| crystal | space group | system | functional | result |
|---|---|---|---|---|
| Rb2In2PbSn | P4mm | +1.8% shear strain between [001] and [110] | HISS | calculated band gap 0.00 eV |
| VRuAgAu | Pmmm | - | LDA | density of states within about 0.2 eV of the Fermi level 0.723 states/eV per atom; spin polarisation near the Fermi level 68.50 %; largest spin moment on one atom 1.214 μB |
| ScZn$_{2}$SbO$_{6}$ | R3 | - | MACE-MPA-0 (machine-learned potential) | bulk modulus 159 GPa |
| YScIn$_{2}$N$_{4}$ | P4mm | -1% [001] uniaxial strain | LDA | calculated band gap 0.47 eV |